When BiCd3Cs2 (#194) is calculated with PET-MAD, harmonic (on a structure that the potential relaxed and DFT didn't), the lowest optical phonon at Γ (negative if imaginary) by a learned potential is -37 cm⁻¹, the highest phonon at Γ without the LO shift by a learned potential is 88 cm⁻¹, the lowest phonon among the waves that double the cell (negative if imaginary) by a learned potential is -24 cm⁻¹, the most imaginary phonon (negative, or 0 if there is none) by a learned potential is -37 cm⁻¹ and the top of the phonon spectrum by a learned potential is 95 cm⁻¹.